Simulation summary

We ran r2SCAN meta-GGA on InPF6 in R-3 and found that its calculated bandgap is 5.2 eV.
When the (0001) surface plane of RbLi2Sc3O6 (rubidium lithium scandium oxide) in P-3m1 is calculated with r2SCAN+rVV10, the ionisation potential from a semi-local functional is 1.15 eV and the E_vac − E_CBM (semilocal DFT) is -2.80 eV.
We ran r2SCAN meta-GGA on Ac3MnSi5 (actinium manganese silicide) in Fdd2 and found that its bulk modulus B is 71 GPa.
We ran vdW-DF-cx on Ga3PSe2 in R3m and found that its formation energy from the elements is -0.5 eV atom⁻¹.
We ran G0W0@r2SCAN, before the exciton on RaBa3SrO(O2)4 in P4/nmm and found that its calculated E_g (G0W0, no excitonic correction) is 4.73 eV.
When Na2BiCu4O8 (sodium bismuth copper oxide) in P21/m is calculated with r2SCAN meta-GGA, the ρ is 5.69 g/cm3, the cohesive energy is 3.84 eV atom⁻¹ and the electronic DOS g(E_F) is 0.168 per eV per atom.
When Ni7Pt4Zn2In3N2 in P4/mmm is calculated with r2SCAN meta-GGA, the ρ is 12.16 g/cm3, the formation energy with respect to competing phases is 52 meV atom⁻¹, the cohesive energy is 4.44 eV atom⁻¹ and the electronic DOS g(E_F) is 0.48 per eV per atom.
When Ca2MgTe3 (calcium magnesium telluride) in C2/m is calculated with a fit to the RPA's screening (on r2SCAN's bands), the screening parameter μ is 1.18 Å⁻¹.
We ran r2SCAN+U+rVV10 on CuSi2O5 in P-1 and found that its bulk modulus B is 34 GPa.
We ran r2SCAN meta-GGA on Mg13Zn7Sb4O28F4 in I-42m and found that its cell volume per atom is 11 Å^3/atom.
We ran r2SCAN meta-GGA on the Mn-Au-Sn compound MnAu3Sn4 in P3m1 and found that its maximum local moment m_max is 4.27 Bohr magnetons, its saturation magnetisation μ_0M_s is 0.27 T, its absolute value of the spin polarization at E_F is 1 % and its FM stabilisation energy against the most favourable competing order is 12 meV per magnetic atom.
We ran derived from HSE06, and from the study of self-trapping (r2SCAN, with the carrier's self-interaction removed) on lithium carbodiimide in I4/mmm and found that its calculated bandgap minus the depth of the self-trapped hole (STH) level is 3.77 eV.
We ran r2SCAN+rVV10 on the (021) surface plane of Cs2PtGe2 (cesium platinum germanide) in Cmcm (remark: perhaps lowered by a distortion) and found that its surface energy is 0.3 J/m^2.
When Ir8Pd3Hg3CdGa9 in Pmm2 is calculated with r2SCAN meta-GGA, the cell volume per atom is 15 Å^3/atom.
We ran r2SCAN+rVV10 on the (150) surface of SrZn3O4 in Cmc21 and found that its ionisation potential from a semi-local functional is 4.88 eV and its E_vac − E_CBM (semilocal DFT) is 3.12 eV.
When MgBeS2 (magnesium beryllium sulfide) in I-42d is calculated with r2SCAN meta-GGA, the optical dielectric constant calculated with r2SCAN is 4.36.